Task: estimate the HSE06 result for a neutral oxygen vacancy defect (3-fold site) in NaC2O2 (space group P2_1/c, #14) (40-atom cell, from the pure elements) (remark: doubtful: it includes the strain energy of another functional's geometry).
Answer: formation enthalpy 4.33 eV

Q: What does HSE06 give for neutral sulfur on the selenium site in MgZn2S2Se (space group Cm, #8) (36-atom cell, from the pure elements) (remark: doubtful: it includes the strain energy of another functional's geometry)?
A: The formation enthalpy is -0.25 eV.

Q: What does PET-OMAD-S (machine-learned potential) give for a neutral calcium vacancy defect (site 1 of 3) in Ca5Ga3 (space group Fmmm, #69) (32-atom cell, Ga-rich)?
A: The formation enthalpy is 0.72 eV.

Task: estimate the LDA result for a neutral Ni vacancy (8-fold site) in Sc2Ni3Sn2 (space group R3m) (28-atom cell, from the pure elements) (remark: doubtful: it includes the strain energy of another functional's geometry).
Answer: formation enthalpy 1.16 eV